First-principles data

1. NaMgAlO3 (space group C2/c): PBE0@PBE computed smallest direct gap 5.048 eV
2. tetragonal F6 K2 Na1 Sc1 (space group P4/mmm), +0.8% biaxial strain in the (110) plane: DFT-PBE computed smallest direct gap 4.919 eV
3. B1 lead(II) telluride: revTPSS computed smallest direct gap 0.822 eV [observed: smallest direct gap = 0.32 eV (rocksalt, 300 K)]
4. LiCuBr2, sheet, +1% uniaxial strain in its plane, at right angles to a shortest lattice vector: HSE06+D3(BJ) computed smallest direct gap 4.044 eV